First-principles data

When a surface Ru atom (bonded to 6 Al and 4 Ru, and to N of the adsorbate; 0.1 Å above the adsorbate-free surface's top heavy atom) beside reacted Sn(NMe2)4 (split into C6H18N3Sn (on Al and Ru) and C2H6N (on Al and Ru)) on clean RuAl(110) (coverage 1.00 per nm²) is calculated with PBEsol ΔSCF on r2SCAN+rVV10 geometries (remark: its lab check passed, but had no case like this; other products may be lower), the binding energy offset of the ruthenium 3d5/2 photoemission peak from the substrate's own peak is 0.07 eV.